Computed values

Q: What does ωB97X-D3(BJ) give for gaseous WOF4(OMe2)⁻ (doublet, anion of: (dimethyl ether)tetrafluorooxotungsten)?
A: The widest angle at tungsten between W–F and W–O bonds is 104 deg and the O–W–O angle is 178 deg.

Q: What does ωB97X-D3(BJ) give for gaseous WF5(OiPr) (name: pentafluoro(isopropoxo)tungsten)?
A: The widest angle at tungsten between W–F and W–O bonds is 173 deg.